When a C atom (in C5MoO5; bonded to O and Mo; C-O 1.15 Å, C-Mo 2.04 Å; one of 4 alike) of the adsorbed product of the step Mo(CO)6 → Mo(CO)5* + CO on α-cristobalite SiO2 (101) with silanol number αOH = 4.9 nm⁻² (single silanols) (coverage 0.61 per nm²) is calculated with PBEsol ΔSCF on r2SCAN+rVV10 geometries (remark: its lab check passed, but had no case like this; the product may have lower forms), the EB(C 1s) (adsorbate-free surface E_vac = 0, calibrated to one experimental line) is 292.27 eV. When an H atom (neighbours Zn at 1.65 Å (which has 3 O), Zn at 1.72 Å (3 O); nearest O at 2.73 and 2.78 Å) at interstitial H (charge -1; as H on metal; nearest metals Zn at 1.7 Å, Zn at 1.7 Å, Ga at 3.3 Å, Zn at 3.5 Å and In at 3.7 Å) in InGaZnO4 (amorphous, low density, 5.53 g/cm³) is calculated with HSE06 on r2SCAN geometries (remark: such values missed their lab check, which had only other elements; a learned potential made the glass; usually not the lowest form at this charge), the quadrupolar coupling C_Q(²H) is 0.059 MHz and the asymmetry parameter of the nuclear quadrupole interaction is 0.46.